{"formula": "gas-phase protolysis Rh(C2H4)2(acac) + N2H4 → Rh(NH2NH)(C2H4)2 + Hacac", "case": "Hacac: acetylacetone (enol), acac: acetylacetonate", "xc": "ωB97X-D3(BJ)", "interatomic distance R(Rh-N) of the newly created bond in the first product [Å]": 2.00, "MBO of the newly formed Rh–N bond in product 1": 1.22, "q_Rh (Hirshfeld, product 1) [e]": 0.26, "interatomic distance R(H-O) of the newly created bond in the second product [Å]": 1.01, "Mayer bond order (MBO) of the newly formed H–O bond in the second product": 0.86}